| Compound | System | Functional | Remark | ¹³C Fermi contact term a [MHz] | b(¹³C) (where A∥ = a + 2b) [MHz] | N↑ − N↓ in the atom's Voronoi cell [electrons] |
|---|---|---|---|---|---|---|
| diamond (C) | oxygen–vacancy defect pair ($\mathrm{O_{C}}$–$\mathrm{V_{C}}$), charge +1, spin 1/2, about Cs symmetry, nucleus: C with 3 C at 1.49 to 1.51 Å, with the most spin, mean of 2 alike | DD-PBE0 on HSE06 geometries | may be spin-contaminated | 189 | 59.3 | 0.561 |